First-principles data

- Cs2AgBSe4 (P-1): r2SCAN+rVV10 formation enthalpy -0.7 eV atom⁻¹
- Co3RuP2 (Pmn2_1): r2SCAN+rVV10 mean atomic volume 11 Å³/atom
- NiMnF6 (R-3): PBE+U crystal density 3.76 g/cm3
- Cs2Zn3TeS3 (Cc): r2SCAN+rVV10 mean atomic volume 27 Å³/atom
- YMoO4 (I4_1/a): r2SCAN meta-GGA theoretical Eg^dir 0.48 eV
- BiRhTe (Pca21): GGA-PBE net magnetic moment μ 0.0 μB per atom
- NaGaCr2O8 (C2/m): r2SCAN meta-GGA formation enthalpy -1.9 eV atom⁻¹
- GaCrVO4 (Imma): PBE+U mean atomic volume 11 Å³/atom
- Li5Tl (F-43m): r2SCAN meta-GGA mean atomic volume 19 Å³/atom
- Y4Mn5Ga3 (C2/m): r2SCAN+rVV10 (remark: the magnetic order is undecided) net magnetic moment μ 0.0 μB per atom
- ZnMnCl4 (I-4): r2SCAN+U+rVV10 crystal density 2.87 g/cm3, decomposition energy (negative if stable) 56 meV atom⁻¹
- Cu4Mn7O16 (Pm): r2SCAN meta-GGA formation enthalpy -1.7 eV atom⁻¹
- Na2ZnSn (P1): r2SCAN meta-GGA crystal density 3.55 g/cm3, decomposition energy (negative if stable) 127 meV atom⁻¹, cohesive energy 1.83 eV atom⁻¹, Fermi-level density of states 0.20 per eV per atom
- Al2CrBO6 (P2_1): r2SCAN+U net magnetic moment μ 0.0 μB per atom
- monoclinic KClO3 (P2_1/m): vdW-DF-cx net magnetic moment μ 0.0 μB per atom
- LiOH·H2O (C2/m): G0W0 from r2SCAN smallest direct energy gap from single-shot GW with r²SCAN orbitals and eigenvalues 8.98 eV, difference between the direct and fundamental band gaps (G0W0 from r2SCAN) 0.16 eV